When the Ta-Nb-Mo compound TaNbMo2 [P4/mmm, no. 123] is calculated with r2SCAN, the mean Bader basin volume (Ta) is 15.6 Å³, the mean Bader basin volume (Nb) is 15.0 Å³ and the mean Bader basin volume (Mo) is 18.0 Å³.

We ran r2SCAN on Ca3Al3SbSi2O14 [P321, no. 150] and found that its elastic constant (C11) is 168 GPa, its elastic constant (C12) is 83.3 GPa, its elastic constant (C13) is 82.9 GPa, its elastic constant (C33) is 242 GPa, its elastic constant (C44) is 50.9 GPa and its elastic constant (C14) is -1.6 GPa.

We ran r2SCAN on Hf3C2O [C2/m] and found that its elastic constant (C46) is 11.2 GPa.

When BaMg4In8 [I4/mmm] is calculated with r2SCAN, the bulk modulus is 41 GPa.